Simulation summary

Within HSE06 hybrid DFT, Sn2PtSSe5 (Cm) is found to have a calculated band gap of 1.6 eV.

Within DFT-LDA, chlorine substituting for sulfur (next to 3 Cd and 1 Zn) in Cd$_{2}$MgS$_{4}$Zn (Pm) (with 6.25% chlorine) is found to have a calculated widest gap near the Fermi level of 1.386 eV and a calculated gap between filled and empty levels of 0.000 eV.

Within AM05, Ru$_{2}$TaTi(110) (P4/mmm) (thickness t = 8.7 Å) (remark: doubtful) is found to have a density of states within about 0.2 eV of the Fermi level of 0.717 states/eV per atom.

Within HSE06 hybrid DFT, the (010) surface of InGaAl2Sb4 (Cm) (6.6 Å film) is found to have an ionization energy of 5.2 eV.

Within GGA-PBE, In2PSb (P-4m2) is found to have a bulk modulus of 46 GPa.

The (001) surface of MgAl (P2/m) (15.1 Å film) was studied in GGA-PBE, where its density of states within about 0.2 eV of the Fermi level equals 0.382 states/eV per atom.

Within revPBE, Al2GaB3N3P3 (P31m) is found to have a volume of 12 Å³/atom.

Within r²SCAN+rVV10, a (0001) slab of Pd$_{2}$Rh (t$_{film}$ ≈ 14 Å, surface ∥ parent {111}_cubic) is found to have a density of states within about 0.2 eV of the Fermi level of 1.993 states/eV per atom.